- dissociative electron attachment to gas-phase Te(SH) giving Te⁻ + SH: B2GP-PLYP-D3(BJ)//ωB97X-D3(BJ) (remark: not checked against measurements) thermochemical threshold energy at 0 K 0.39 eV
- amorphous Ga-Zn oxide (Ga:Zn = 1:5), O atom (bonded to 1 Ga and 2 Zn; 3.86 Å from the defect) at interstitial H (charge +1; as a hydroxyl; nearest metals Zn at 2.4 Å, Zn at 2.4 Å, Zn at 2.6 Å, Zn at 2.8 Å and Zn at 2.8 Å): HSE06 on r2SCAN geometries (remark: such values missed their lab check; a learned potential made the glass; includes a lasting rearrangement of the glass) quadrupole coupling C_Q of ¹⁷O -2.69 MHz
- breakdown of RuO(CH2CHCHCH2) already adsorbed on ruthenium (10-11) into RuO* and CH2CHCHCH2*: harmonic transition-state theory on optB88-vdW//rev-vdW-DF2 (remark: the same calculation in rev-vdW-DF2 missed its lab check on barriers) log10 of the forward rate constant in s⁻¹ (200 °C) 3.5, log10 of the forward rate constant in s⁻¹ (300 °C) 5.1, log10 of the forward rate constant in s⁻¹ (400 °C) 6.2, log10 of the backward rate constant in s⁻¹ (300 °C, per site at unit coverages) 5.1
- orthorhombic CuIrB in #43, structure optimized with r2SCAN, axes chosen so that b > a > c: r2SCAN + spin-orbit coupling ballistic conductance per area (across the (001) plane) 0.216 ×10¹⁵ S/m², ballistic conductance per area (across the (100) plane) 0.170 ×10¹⁵ S/m², ballistic conductance per area (across the (010) plane) 0.205 ×10¹⁵ S/m², ballistic conductance per area (across the (110) plane) 0.198 ×10¹⁵ S/m², ballistic conductance per area (across the (101) plane) 0.207 ×10¹⁵ S/m², ballistic conductance per area (across the (011) plane) 0.221 ×10¹⁵ S/m²
- gas-phase reaction Fe(CO)4(py) → Fe(CO)4 + pyridine, py: pyridine: a collision-limit estimate on CCSD(T)//PBE0-D3(BJ) (remark: not checked against measurements; a ground state's spin is unsure; a large T1 diagnostic) log10 of an upper bound on the high-pressure rate constant in s⁻¹ (200 °C) 3.0, log10 of an upper bound on the high-pressure rate constant in s⁻¹ (300 °C) 5.9, log10 of an upper bound on the high-pressure rate constant in s⁻¹ (400 °C) 8.0
- wurtzite GaN in P63mc, Nb on Ga's site, net spin 0 μB at charge +2 and 1 μB at charge +1: hybrid DFT (HSE06) (remark: such values missed their lab check) relaxation energy (charge +2, from the geometry of charge +1) 0.67 eV, Huang Rhys factor (charge +2, from the geometry of charge +1) 12, effective phonon energy (charge +2, along the +2/+1 configuration coordinate) 49 meV, relaxation energy (charge +1, from the geometry of charge +2) 0.64 eV, Huang Rhys factor (charge +1, from the geometry of charge +2) 12, effective phonon energy (charge +1, along the +2/+1 configuration coordinate) 46 meV
- an intermediate of the gas-phase reaction Si(OCH3)3(CH2CH2CH3) + cyclo[OSiH2OSiH2OSiH2] → Si(OCH3)2(CH2CH2CH3)(OSiH2OSiH2OSiH2OCH3), singlet, with both the old and the new bonds; second reactant: a molecular model of a siloxane ring of three Si; surface modeled: silica: PBE0-D3(BJ)//ωB97X-D3(BJ) (remark: not checked against measurements) enthalpy at 298 K relative to the separated reactants 27.7 kJ/mol
- cubic Ir (iridium) in #225, exchange of a solute Ti atom with a neighboring Ir vacancy, jump vector (0, 0.5, 0.5) in fractional coordinates, jump length 2.72 Å: LAK + a wind-force scattering model (remark: the same calculation in r2SCAN missed its lab check; its sign is often wrong in transition metals) electron-wind coefficient K, the wind's effective charge times the resistivity (negative if pushed along the electron flow) (current along the jump) 92 μΩ cm
- reaction Mo(EtCp)* → Mo(cyclo[C(CHCH3)CHCHCHCH])* + H* on Mo(110): harmonic transition-state theory on r2SCAN+rVV10//rev-vdW-DF2 (remark: the same calculation in rev-vdW-DF2 missed its lab check on barriers) log10 of the forward rate constant in s⁻¹ (200 °C) 10.9, log10 of the forward rate constant in s⁻¹ (300 °C) 11.2, log10 of the forward rate constant in s⁻¹ (400 °C) 11.5, log10 of the backward rate constant in s⁻¹ (300 °C, per site at unit coverages) 4.0
- diamond-cubic Ge in Fd-3m, Sb on Ge's site, charge +1: hybrid DFT (HSE06) on-site force constant of Sb (in any direction) 11.7 eV/Å²
- fragmentation of adsorbed SiF2CH3 into CH3 and SiF2 adspecies on Si-terminated NbSi2(10-12): r2SCAN+rVV10//rev-vdW-DF2 (remark: the same calculation in rev-vdW-DF2 missed its lab check) activation barrier from the adsorbed reactant 0.94 eV
- gaseous CI⁻, triplet, anion of: iodomethylidyne radical: PBE0-D3(BJ)//ωB97X-D3(BJ) (remark: the singlet is spin-contaminated, so the true gap is probably about twice this) electronic energy of the singlet relative to the triplet 0.35 eV
- NO adsorbate on a clean NiSi(010) substrate, space group Pnma (No. 62, standard setting), b shortest, coverage 0.89 per nm², reacted: split into N (on Ni and Si) and O (on Si), 1 N-O bond opened: vdW-DF2 (remark: not checked against measurements; the thin slab distorts; the surface is metastable, as it has a lower form; other products may be lower) reactive adsorption energy from the gas (negative if exothermic) -5.41 eV
- [Au(OH)(H2O)3]²⁺ in aqueous solution, SP-4 geometry, singlet spin state: ωB97M-V/SMD//B3LYP-D4 with no outer waters intrinsic atomic orbital charge on Au 1.56 e, mean intrinsic atomic orbital charge per water ligand 0.28 e, intrinsic atomic orbital charge on the hydroxide ligand -0.39 e, intrinsic atomic orbital charge on the most positive H 0.476 e
- gas-phase ion-pair formation e⁻ + Ru(C6H6)(C4H6) → Ru(C6H6)⁻ + 1,3-C4H6⁺ + e⁻, ligand: butadiene: r2SCAN-D4//ωB97X-D3(BJ) (remark: not checked against measurements) thermochemical threshold energy at 0 K 11.61 eV
- gaseous WO2(NMe2), name: (dimethylamido)dioxotungsten: B2GP-PLYP-D3(BJ)//ωB97X-D3(BJ) (remark: not checked against measurements) vertical ionization energy 8.49 eV, adiabatic ionization energy 7.86 eV, vertical electron affinity 1.52 eV, adiabatic electron affinity 1.69 eV, anion vertical detachment energy 1.75 eV
- isolated neutral As–Ir atom pair, zero of energy at infinitely separated atoms, lowest electronic state obtained: scalar-relativistic r2SCAN (remark: not checked against measurements; lacks spin-orbit coupling, which matters here) interaction energy (1.6 Å apart) 5.936 eV, interaction energy (1.8 Å apart) -1.492 eV, interaction energy (2 Å apart) -3.631 eV
- bare Cu(111), methanethiol adsorbed, 0.88 nm² cell: r2SCAN+rVV10 molecular adsorption energy (negative if bound) -0.86 eV
- intralayer Ga interstitial in free-standing monolayer GaS: hybrid DFT (HSE06) (remark: the same atoms are lower as another defect; such sites, shapes and spins missed their lab check) net spin moment (charge +2) 1 μB, net spin moment (charge +1) 0.0 μB, net spin moment (charge 0) 1 μB, net spin moment (charge -1) 0.0 μB
- a-HfO2 slab with 6.7 surface OH per nm², reaction O-H* + SiH3Me → O-SiH2Me* + H2 (SiH3Me = methylsilane), 1.19 nm² supercell, gas pressure 10 Pa: transition-state theory on optB88-vdW//r2SCAN+rVV10 (remark: not checked against measurements; one patch of a glass that a learned potential made; other bonds change too) Arrhenius activation energy of desorption of the gaseous product (250 °C) 0.01 eV, log10 of the rate constant of desorption of the gaseous product in s⁻¹ (250 °C) 12.7
- low-density non-crystalline InGaZnO4 (mass density 4.75 g/cm³), O atom (bonded to 2 In and 1 Ga; to 2 In and 2 Ga without the defect; 1.58 Å from the defect) at interstitial H (charge -1; as a hydroxyl; nearest metals Ga at 2.4 Å, In at 2.5 Å, In at 2.6 Å, In at 2.8 Å and Ga at 3.0 Å): DFT (r2SCAN) (remark: not checked against measurements; a learned potential made the glass; it may ionize in a larger cell; metals trap two of the electrons, and in HSE06 such forms are almost never as stable as charge +1; without the cell's charged background, about 0.2 eV higher per unit of positive charge; with the core hole its sign may differ) initial-state O 1s binding-energy shift (relative to its element's mean in the defect-free film) -0.52 eV, initial-state O 1s binding-energy shift (relative to the same atom without the defect) -0.88 eV
- monoclinic gallium(III) oxide, Fe-on-Ga substitution (Fe_Ga), charge 0, spin 5/2, on the Ga site with 6 O at a mean 2.00 Å, about Cs symmetry, nucleus: Ga with 4 O at 1.83 to 1.86 Å, 3.3 Å from the atom with the most spin, mean of 2 alike: hybrid DFT (HSE06) quadrupole coupling eQVzz/h of ⁶⁹Ga 14.3 MHz, field-gradient asymmetry η 0.61, net spin on the atom (in its Voronoi cell) 0.005 electrons, net s spin on the atom (in its PAW sphere) 0.001 electrons, net p spin on the atom (in its PAW sphere) 0.003 electrons, net d spin on the atom (in its PAW sphere) 0.002 electrons
- hydroxylated α-Al2O3(0001), with 15.3 bridging OH per nm², intact adsorbed TiF4, coverage 0.73 per nm²: r2SCAN on r2SCAN+rVV10 geometries shift of the vacuum level by the adsorbate (relative to the adsorbate-free surface) 1.15 eV
- reaction of H3PO4(aq) with the silicon nitride model cage Si4(NH)6 that breaks the Si–N bond of SiF-NH at one corner (remaining corners terminated with H), with 3 extra explicit water molecules and 1 M etchant, via an associative route other than the lowest route identified: LC-ωPBE-D3(BJ)/SMD//B3LYP-D4 (remark: this method missed its lab check; ωB97M-V's Si-N barriers are far below those from measured etch rates) Gibbs energy barrier at 25 °C (largest rise from the reactants or any minimum reached first) 25.4 kJ/mol